Computed values

crystal	symmetry	case	functional	remark	result
InGaZnO4	P2/m	N on O's site next to Sn on Ga's site, with its cations ordered, in its lowest form at each charge	DD-r²SCAN	not checked against measurements	relaxation volume at charge +1, Fermi level at the top of the valence band 11.6 Å3; V$_{rel}$ (q = +1, E$_{F}$ = CBM) 15.2 Å3
tantalum disilicide	P6$_{2}$22	one F atom captured by the Ta monovacancy, F in 2-fold Si coordination	DFT (r2SCAN)	rough, from a coarse k-mesh	defect relaxation volume 1.8 Å3
sinoite (disilicon dinitride oxide)	-	F-vacancy pair (F$_\text{O}$–V$_\text{N}$), ground-state configuration in each charge state	DD-r²SCAN	not checked against measurements	relaxation volume at charge -1, Fermi level at the top of the valence band -3.9 Å3; V$_{rel}$ (q = -1, E$_{F}$ = CBM) -14.0 Å3
aluminum nitride	-	Ta on the Al site (Ta$_\text{Al}$), ground-state configuration in each charge state	hybrid DFT (HSE06)	not checked against measurements	relaxation volume at charge +1, Fermi level at the top of the valence band 6.3 Å3; V$_{rel}$ (q = +1, E$_{F}$ = CBM) 13.3 Å3; ∂E^f/∂ε$_{biax}$, (001) plane, tensile ε > 0, q = +1, E$_{F}$ = VBM -103 meV/%; rate of change of the formation energy with uniaxial-stress tensile strain along [100], q = +1, Fermi energy at the valence band edge, lowest value over orientations -56 meV/%; maximum strain derivative of the defect formation energy over orientations, uniaxial tension along [100], charge state +1, Fermi level at the VBM -27 meV/%